Computed values

Q: What does PET-OMat-S (machine-learned potential) give for tetragonal Ti2FeIr2CuGa2 in P-4m2 (P-4m2-type order, 67% pairs of dissimilar atoms)?
A: The energy difference ΔE with respect to the P-4m2 arrangement having 100% dissimilar-atom pairs is 35.05 meV/atom.

Task: estimate the DFT-LDA result for monoclinic ZrNbSe4 in P2/m (-3% [001] uniaxial strain).
Answer: electronic DOS in a window of about ±0.2 eV centered on the Fermi energy 0.459 states/eV per atom